DFT results

At the strained cells' stresses (r²SCAN+rVV10) level, Bi4CuRh4SnIr3Te3Se8 (space group R3) (temperature: 600, bands: hse06, carriers: electrons, doping: 19) shows a longitudinal modulus M passed to AMSET of 202 GPa.
According to DFT-PBEsol, a CoFe3Si4(10-11) slab (space group #143) has a specific surface energy of 2.5 J/m².
According to DFT-r2SCAN, CGaNSi (space group #156) (temperature: 300) has a c-axis κ_lat at 300 K from first-principles Boltzmann transport (r²SCAN) of 172.23 W/(m·K).
At the DFT (LDA) level, BaLaScZrO6 (space group C2/m) (remark: without LO-TO splitting) shows a top zone-centre optical mode of 762 cm-1.
According to r²SCAN+U, GeO6W2 (space group #60) has a calculated bandgap energy of 1.4 eV.
According to DFT-r2SCAN, CrLaS3 (space group #62) has a calculated density of 4.64 g/cc, a signed distance to the hull of all other phases (positive above) of 29 meV atom⁻¹ and a cohesive energy (E_coh) of 5.02 eV atom⁻¹. When CrLaS3 (triclinic) is measured, the density is 4.24 g/cm³ (single crystal, X-ray density).
At the DFT-HSE06 level, cubic boron nitride (temperature: 300, grain: 20) shows a phonon thermal conductivity along c at 300 K from Boltzmann transport calculations with the HSE06 hybrid functional of 971.21 W/(m·K). In experiments on it, the thermal conductivity is 6 W/(cm K), or 600 W/(m K) (cubic, polycrystal).
According to DFT-r2SCAN, Ca3O8Sc4 (space group #166) has a modulus of elasticity of 231 GPa.
According to DFT-r2SCAN, Hg2Nb2O7 pyrochlore has a volume per atom of 13 Å³/atom.
At the r²SCAN+U level, Ti3RuO8 (space group P2/m) shows a net magnetization of 0.0 Bohr magnetons per atom.
According to DFT-r2SCAN, Nb5Sn2Ta (space group #132) has a bulk elastic modulus of 175 GPa.
At the DFT-r2SCAN level, IrK2O6V (space group #225) shows a volume per atom of 11 Å³/atom.
According to r²SCAN+U, Cu2O4Ra (space group #128) has a 4-phonon to total scattering rate ratio τ_4ph⁻¹/τ_tot⁻¹ for heat-carrying modes (phonon BTE, r2SCAN+U, 300 K) of 15.6 %.
According to DFT-r2SCAN, AuCu3-type Ga3Lu has a r2SCAN electron-phonon resistivity at 300 K in the lowest-resistivity direction of 12.55 μΩ·cm, a resistivity ratio of the least conductive to the most conductive direction at the r2SCAN level of 1.00, a ρ_ph(77 K) from Ziman's formula with r2SCAN of 2.33 μΩ·cm, a temperature coefficient of resistivity (TCR) due to electron-phonon scattering at 300 K, calculated with r2SCAN of 0.351 % per K, a r2SCAN Drude scattering time τ at 300 K of 6.9 fs and a ħω_p (r²SCAN) of 7.52 eV.
According to DFT-PBEsol, GeMo2Ti (space group #225) has a calculated bandgap energy of 0.0 eV.
According to DFT-r2SCAN, C2NbZr (space group #123) has a bulk elastic modulus of 266 GPa.
At the r²SCAN+rVV10 level, BC8PSi8 (space group #156) (temperature: 300, grain: 20) shows a c-axis κ_lat at 300 K from first-principles Boltzmann transport (r²SCAN) of 334.08 W/(m·K).
At the rev-vdW-DF2 level, Na8Pd4TeS7 (space group P1) shows a net magnetization of 0.0 Bohr magnetons per atom.
According to DFT-r2SCAN, C4Ta3Ti (space group #221) has a calculated density of 12.17 g/cc, a signed distance to the hull of all other phases (positive above) of 1 meV atom⁻¹, a cohesive energy (E_coh) of 8.19 eV atom⁻¹ and a D(E_F) of 0.286 per eV per atom.
At the r²SCAN+rVV10 level, KSc2Te3 (space group P-3m1) shows a formation energy per atom of -1.4 eV atom⁻¹.
According to HSE06, of the electrons alone, at long wavelengths, AgCuTh2N2S2 (space group P-4m2) has an optical birefringence of 0.112 and a real part of the refractive index of 2.754.
At the Boltzmann equation in r²SCAN+rVV10 level, As2GaGeLiSi4 (space group #160) (temperature: 300) shows a lattice thermal conductivity (κ_xx + κ_yy + κ_zz)/3 at 300 K (r2SCAN, BTE) of 22.60 W/(m·K), a minimum over directions of the lattice thermal conductivity (LTC) at 300 K using r²SCAN with a dispersion correction of 5.34 W/(m·K), a lattice thermal conductivity anisotropy κ_max/κ_min at 300 K (dispersion-corrected r2SCAN) of 5.8, a mean fractional phonon linewidth ⟨Γ/ω⟩ at T = 300 K from vdW-corrected r²SCAN of 0.6 % and a fractional contribution of intermode tunnelling to κ_ph at T = 300 K from the phonon Boltzmann equation in r2SCAN of 1.46 %.
According to DFT-HSE06, Os2Ru2Sn2TaY (space group #115) has a calculated smallest direct gap of 0.77 eV.
At the r²SCAN+rVV10 level, a MgSe2Zn(11-20) slab (space group #160) shows a specific surface energy of 0.6 J/m².
According to DFT-HSE06, BrLiO3 (space group #62) has a calculated bandgap energy of 5.8 eV.
According to r²SCAN+U, FePt12O16 (space group Fm-3) has a formation energy per atom of -0.7 eV atom⁻¹.
According to DFT-r2SCAN, NSc3Si (space group #221) has an energy width of the hyperbolic regime of 0.00 eV, a chroma of 11, a lightness in CIE L*a*b* colour space of 63, a red–green coordinate a* of 10, a CIE b* of -4 and a minimum plasma frequency over polarization directions of 4.11 eV.
According to DFT-r2SCAN, CsBiInCl6 (space group F-43m) has a calculated bandgap energy of 0.0 eV.
According to DFT-r2SCAN, CdInTe2 (space group #166) has a modulus of rigidity of 25 GPa and a modulus of elasticity of 65 GPa.
At the DFT-PBEsol level, the (0001) surface of Ti3Co3BeB2 (space group P-62m) (no spin) shows a specific surface energy of 3.4 J/m².
At the r²SCAN+rVV10 level, Li4Te (space group #166) shows a calculated density of 2.59 g/cc, a cohesive energy (E_coh) of 2.42 eV atom⁻¹ and a D(E_F) of 0.198 per eV per atom.
At the Boltzmann transport at a constant relaxation time (r²SCAN's bands fitted to HSE06's, with spin-orbit coupling) level, GePbSn2Te4 (space group #8) (temperature: 600, bands: hse06, doping: 19) shows a Seebeck coefficient at 600 K and a hole concentration of 10¹⁹ cm⁻³ in the constant relaxation time approximation of 372 uV/K, a hole inertial (conductivity) effective mass at 600 K for p = 10¹⁹ cm⁻³ of 0.17 m_e, a N_v*K* for 10¹⁹ holes/cm³ at T = 600 K of 12.4, a maximum p-type power factor at 600 K (τ = 10 fs) of 65.3 μW/(cm K²), a p-type PF_max (best axis, 600 K, τ = 10 fs) of 79.4 μW/(cm K²) and a ratio of the maximum p-type power factor along the best axis to the worst-axis power factor at the same carrier concentration and 600 K of 1.8.